r2SCAN molecular dynamics run on chlorine-terminated silicon (111) surface (one Cl per topmost atom) after replacing 7.8 chlorine atoms per square nanometer with fluorine, recoil ejection of SiF from the surface, one run with SiF recoiling as a unit at an initial 7.584 eV along the outward normal, bound to the surface by 3 Si–Si bonds, its Si starting 1.61 Å below the uppermost atom, 1.15 nm² supercell at 0 K finished: Δr_max of the slab atoms as the ejected SiF comes clear = 0.36 angstrom